compound & case & method & remark & result \\
\hline
bilayer with WSeTe on top of PdS$_{2}$ & - & HSE06 with r2SCAN's spin-orbit shift & - & calculated energy gap of the bottom layer 2.214 eV; calculated energy gap of the top layer 1.493 eV \\
Ru/CdSe(000-1) interface & - & r2SCAN with HSE06 band edges & this method failed a lab check: a barrier's change between two contacts on one III–V crystal; this method failed a lab check: a barrier's change between two nitrides or other such compounds on Si or Ge & n-type SBH 0.25 eV; p-type SBH 1.16 eV \\
ZrN/H-terminated diamond(100) interface & - & r2SCAN with HSE06 band edges & this method failed its lab check & n-type SBH 2.92 eV; p-type SBH 2.38 eV \\
amorphous Tm0.8Ti0.2O1.6 on GaN & - & r2SCAN with hybrid band edges & a learned potential made the glass; 4f levels left out & valence band offset (barrier for holes) 1.053 eV \\
amorphous Ho$_{0.5}$Sr$_{0.5}$O$_{1.07}$N$_{0.12}$/GaN & - & dielectric-dependent PBE0 & a learned potential made the glass; 4f levels left out & calculated E$_{g}$,ins 3.677 eV \\
Sr$_{3}$GaN$_{3}$(0001) on TeO$_{2}$(110) & - & r2SCAN+rVV10 & - & ideal work of separation 1.93 J m⁻²; smallest cross-interface atomic separation 1.92 Å; interface dipole potential -0.62 eV \\
C in place of N at the interface of HfN(111) on GaN(0001) & 2.85×10¹⁴ per cm² & HSE & the cell has a built-in field; a lone dopant may differ; an idealized interface; the same calculation in r2SCAN failed its lab check on Si and Ge & electron barrier height 0.84 eV; hole barrier height 2.36 eV \\
NbSb$_{2}$(20-1) on CaMg$_{2}$N$_{2}$(0001) & - & r2SCAN+rVV10 & this method failed a lab check: work of separation & ideal work of separation 0.71 J m⁻² \\
IrSi on Si(001), with segregated S & - & r²SCAN & - & interfacial energy 1.07 J m⁻² \\
bilayer with HfS$_{3}$ on top of MoSTe & - & r2SCAN+rVV10 with HSE06 band edges & unreliable, as it has next to no gap; this method failed a lab check: barrier for holes & valence band discontinuity ΔE$_{v}$ (positive if higher in the bottom layer) 1.520 eV \\
Al3Sb on amorphous HfSiO4 & - & r²SCAN & a learned potential made the glass; this method failed a lab check: effective work function on HfO₂ & effective work function (EWF) 3.849 eV \\
NbGe$_{2}$/GaN(0001) interface & - & r2SCAN with HSE06 band edges & this method failed its lab check & n-type SBH 1.21 eV; p-type SBH 1.94 eV \\